chromium diarsenide (CrAs2) [No. 12] | rSCAN | near-Fermi-level density of states (DOS, window half-width ≈ 0.2 eV): 0.386 states/eV per atom
vanadium monoxide (VO) [No. 129] | r²SCAN+rVV10 | near-Fermi-level density of states (DOS, window half-width ≈ 0.2 eV): 0.678 states/eV per atom | ⟨vF⟩: 3.777 10⁵ m/s
LiCu8 [No. 139] | HSE06 | near-Fermi-level density of states (DOS, window half-width ≈ 0.2 eV): 0.241 states/eV per atom
ZrTiSn2Se2 [No. 99] | r2SCAN | near-Fermi-level density of states (DOS, window half-width ≈ 0.2 eV): 0.374 states/eV per atom
YAgCuIn [No. 216] | r2SCAN | near-Fermi-level density of states (DOS, window half-width ≈ 0.2 eV): 0.328 states/eV per atom | ⟨vF⟩: 7.418 10⁵ m/s | polycrystalline shear modulus in the Voigt-Reuss-Hill approximation: 30.13 GPa | Young's modulus E in the Hill approximation: 81.30 GPa | C11: 117.8 GPa | C12: 75.84 GPa
dinickel boride (Ni2B) [No. 194] | PBEsol | near-Fermi-level density of states (DOS, window half-width ≈ 0.2 eV): 0.629 states/eV per atom | polycrystalline shear modulus in the Voigt-Reuss-Hill approximation: 65.62 GPa | Young's modulus E in the Hill approximation: 179.7 GPa | C11: 272.1 GPa | C12: 179.8 GPa | C13: 200.6 GPa
InCoF6 [No. 148] | PBEsol+SOC (remark: doubtful: the average over energy may be far from the value at the Fermi level itself, and can even change the other way) | near-Fermi-level density of states (DOS, window half-width ≈ 0.2 eV): 0.771 states/eV per atom
KLaNb2O6 [No. 121] | LDA | near-Fermi-level density of states (DOS, window half-width ≈ 0.2 eV): 0.267 states/eV per atom